Simulation summary

| formula | symmetry | functional | result |
|---|---|---|---|
| Ta-V-Fe compound TaVFe2 | P4/mmm, No. 123 | r2SCAN | magnetic moment at the Ta site -0.26 μB; magnetic moment at the V site -1.23 μB; magnetic moment at the Fe site 2.12 μB |
| Mn4Ir2GaSi (manganese iridium gallium silicide) | P-4m2, No. 115 | r2SCAN | magnetic moment at the Ir site 0.08 μB; magnetic moment at the Si site 0.04 μB |